DFT results

TiSi2 (Cmcm), B migration by the interstitial mechanism, on the way B takes a site of Si and pushes that atom out, in the fastest direction, along [001], under 1 bar each of B2H6 and H2, as if the solution stayed dilute and no compound formed by RPBE + harmonic transition-state theory on rescaled r2SCAN geometries and vibrations (remark: not checked against measurements; one hop wasn't confirmed by a DFT saddle, so a barrier may be higher; reaching this path from the most stable site may cost more) -> log10 permeability in atoms/(m·s) at 100 °C -18.4, log10 permeability in atoms/(m·s) at 400 °C 1.9, log10 permeability in atoms/(m·s) at 800 °C 11.5
Ta4N5 (I4/m), F migration by the interstitial mechanism, on the way F takes a site of N and pushes that atom out, in the fastest direction, along [001], under 1 bar of F2, as if the solution stayed dilute and no compound formed by r2SCAN + harmonic transition-state theory (remark: not checked against measurements; one hop wasn't confirmed by a DFT saddle, so a barrier may be higher) -> log10 permeability in atoms/(m·s) at 100 °C -21.2, log10 permeability in atoms/(m·s) at 400 °C -3.6, log10 permeability in atoms/(m·s) at 800 °C 4.7
titanium(IV) carbide (#225), interstitial O (O_i) diffusion, O_C at rest (C ejected), p(O2) = 1 bar, infinite dilution, compound formation suppressed by r2SCAN+rVV10 + harmonic transition-state theory on rescaled r2SCAN geometries and vibrations (remark: not checked against measurements; a lower path may have been missed; beyond the dilute limit, so only a formal value) -> log10 permeability in atoms/(m·s) at 100 °C -24.4, log10 permeability in atoms/(m·s) at 400 °C -5.8, log10 permeability in atoms/(m·s) at 800 °C 2.8